Computed values

At the GLLB-SC level, Li5CuSbAs (Pmma, No. 51) shows a calculated offset of the lowest direct bandgap above the fundamental bandgap with the GLLB-SC functional of 0.96 eV.
According to r²SCAN+rVV10, K2AgCoBr6 (P21/c, No. 14) has a magnetic moment of 0.20 Bohr magnetons per atom.
At the r²SCAN level, Ni2PdCl6 (P-3m1, No. 164) shows a density of 3.73 g cm⁻³, an E_compound − E_competing phases of 35 meV atom⁻¹ and a cohesive energy per atom of 3.26 eV per atom.
At the HSE06 level, ThZrO4 (P2/c) shows an enthalpy of formation of -3.78 eV per atom.